Calculated properties

1. (010)-oriented orthorhombic NbTaAsP surface (Imm2), 3.4 Å film: GGA-PBEsol VBM depth below vacuum 4.92 eV
2. (010)-oriented orthorhombic AlIn2N3 surface (Imm2), 5.1 Å film: GGA-PBE VBM depth below vacuum 4.65 eV
3. (11-20)-oriented trigonal In2PSb surface (P3m1), 4.4 Å film: GGA-PBE VBM depth below vacuum 5.22 eV
4. AlGaInAs3, (100) thin film, about 8 Å thick ({100} on the underlying tetragonal axes), with Sb for the outermost As: r²SCAN+D3(BJ) VBM depth below vacuum 4.53 eV
5. BN, 2D form: SCAN VBM depth below vacuum 6.05 eV
6. (11-20)-oriented rhombohedral ZnCdS2 surface (R3m), 8.0 Å film: HSE06@PBE VBM depth below vacuum 6.80 eV
7. (100)-oriented orthorhombic GaInP2 surface (Pmn21), 6.1 Å film: GGA-PBE VBM depth below vacuum 5.52 eV
8. In2GaP2As (Imm2), (100) surface, 6.2 Å film: HSE06@PBE VBM depth below vacuum 5.59 eV